PtRh₁₁CrMo₃ [Amm2, orthorhombic], double counting: fixed, bands: r2scan, kelvin: 600 | r2SCAN+DMFT at 600 K with a fixed double counting | magnetic-ion contribution to the states at the poorer edge of the DMFT gap (0 if there is no gap or a wide band sets it): 0.00 %
CsMgAlF6 [Imma], (101) surface | r2SCAN | surface energy: 0.6 J m-2
VTi₂TeSe₄ [P6₃/mmc, hexagonal] | r2SCAN+rVV10 | theoretical density: 5.63 g/cm^3 | decomposition energy ΔE_d (compound minus competing phases): 231 meV/atom | cohesion energy: 4.45 eV atom⁻¹ | electronic density of states at the Fermi level N(E_F): 0.54 per eV per atom
In₃BiTe₆ [P1̄, triclinic] | r2SCAN | theoretical density: 5.67 g/cm^3 | decomposition energy ΔE_d (compound minus competing phases): 9 meV/atom | cohesion energy: 2.71 eV atom⁻¹
Zn₃BaO₄ [C222₁, orthorhombic] | r2SCAN | net spin moment: 0.0 μ_B/atom
CaAs2Se4 [P21/c] | r2SCAN | E_form: -0.7 eV atom⁻¹
Ni23B6 [Fm-3m] | PBEsol | bulk modulus: 250 GPa
TmMn2Si2C [P4/mmm] | r2SCAN (remark: not an altermagnet) | transport spin polarization for the optimal current direction: 0.00 % | largest altermagnetic band splitting: 0.00 eV | average altermagnetic spin splitting: 0.000 eV
Mo₂Fe₂ZnO₁₀ [P3m1, trigonal] | r2SCAN+U | spin-spiral energy gain over the lowest collinear state: 16.9 meV per magnetic atom | twist rate of the spin spiral: 372 ° per nm | spin-spiral period: 10 Å | departure from collinearity between the closest mutually rotated neighbouring moments in the spiral: 60 °
CrS [P42/mmc] | HSE06 | theoretical E_g: 2.7 eV
Ag2CdGeO4 [P-1] | r2SCAN | E_form: -1.1 eV atom⁻¹
Li2Se [C2/m] | r2SCAN | E_form: -1.4 eV atom⁻¹ [experiment: Li2Se (CaF2 structure (C1), Fm-3m): formation enthalpy -417 kJ/mol, or -1.44 eV/atom (298 K)]
VScN₂ [I4₁/amd, tetragonal] | PBEsol | highest magnetic moment on any atom: 0.68 μB | magnetic polarization J: 0.00 T | absolute DOS spin polarization at E_F: 0.00 % | FM stabilisation energy against the most favourable competing order: -12 meV per magnetic atom
MnAs [P6₃/mmc, hexagonal] | r2SCAN | E_form: -0.4 eV atom⁻¹ [experiment: MnAs (hexagonal, P63/mmc): formation enthalpy -57 kJ/mol (298 K)]
RuCsClO₆ [P1̄, triclinic] | r2SCAN | theoretical density: 3.52 g/cm^3 | decomposition energy ΔE_d (compound minus competing phases): 52 meV/atom | cohesion energy: 3.67 eV atom⁻¹ | electronic density of states at the Fermi level N(E_F): 0.30 per eV per atom
Ti₂SiN₄ [P2₁/m, monoclinic] | r2SCAN | net spin moment: 0.0 μ_B/atom
NaSrSb [F-43m] | r2SCAN | G: 15 GPa | Young's modulus: 37 GPa
Ca₂OSe [Pmmm, orthorhombic] | r2SCAN | cell volume per atom: 20 Å3/atom
Ir₈NbTa [Amm2, orthorhombic] | revTPSS | theoretical density: 20.73 g/cm^3 | electronic density of states at the Fermi level N(E_F): 0.44 per eV per atom
Li4O [Pmmn] | r2SCAN (remark: the magnetic order is undecided) | highest magnetic moment on any atom: 0.03 μB | magnetic polarization J: 0.01 T | absolute DOS spin polarization at E_F: 1 %
UBi₂O₆ (011) surface [Immm, orthorhombic] | r2SCAN | ionization energy: 5.3 eV
In₂O₃ [C2/m, monoclinic], spin polarization neglected | r2SCAN | theoretical smallest direct gap: 1.62 eV [experiment: In2O3 (cubic, Ia-3): band gap 2.8 eV (direct)]
Ga₂Hf₂N [P3, trigonal] | r2SCAN | E_form: -1.0 eV atom⁻¹
MoNbGaO₇ [P1̄, triclinic] | r2SCAN+rVV10 | theoretical density: 5.50 g/cm^3 | decomposition energy ΔE_d (compound minus competing phases): 34 meV/atom | cohesion energy: 5.95 eV atom⁻¹
Ta₃LiN₄ [Pmma, orthorhombic] | r2SCAN | cell volume per atom: 10 Å3/atom
V₂MgCuO₆ [C222₁, orthorhombic] | r2SCAN+U (remark: the magnetic order is undecided) | net spin moment: 0.1 μ_B/atom
VZnC [P1] | r2SCAN | cell volume per atom: 11 Å3/atom
Rh₃NiY₂Ge₄ [P4̄m2, tetragonal] | r2SCAN | theoretical density: 8.12 g/cm^3 | decomposition energy ΔE_d (compound minus competing phases): 19 meV/atom | cohesion energy: 5.35 eV atom⁻¹ | electronic density of states at the Fermi level N(E_F): 0.45 per eV per atom
ScCuSiS₄ (101) surface [I4̄, tetragonal] | r2SCAN (remark: may be polar) | surface energy: 0.4 J m-2
Ni₂ZrSc [Fm3̄m, cubic] | PBEsol | theoretical density: 6.76 g/cm^3 | decomposition energy ΔE_d (compound minus competing phases): 53 meV/atom | electronic density of states at the Fermi level N(E_F): 0.84 per eV per atom
CuMnLaGe₂ [I4̄m2, tetragonal] | r2SCAN | E_form: -0.6 eV atom⁻¹
CrAuF₇ [P1̄, triclinic] | r2SCAN+U+rVV10 | theoretical density: 5.36 g/cm^3 | decomposition energy ΔE_d (compound minus competing phases): 5 meV/atom